First-principles data

* InScTe₃ (space group Cc, monoclinic): MACE-MPA-0 (machine-learned potential) (remark: doubtful: it relaxed to a cell whose proportions differ from the given one's by over 8%) lowest zone-center optical phonon frequency (negative if imaginary) 32.16 cm-1